Calculated properties

Q: What does PBE give for FeNi2Cd3 [Fd-3m]?
A: The atomic volume is 16 Å³ per atom.

Q: What does r²SCAN+rVV10 give for AlB₅P₆ [Amm2]?
A: The atomic volume is 17 Å³ per atom.

Task: estimate the PBEsol result for HfZr₂N₃ [P6₃/mmc].
Answer: atomic volume 12 Å³ per atom

Q: What does PBE give for MgZnO2 [Pmn21] (+1.6% biaxial strain in the (001) plane)?
A: The atomic volume is 12 Å³ per atom.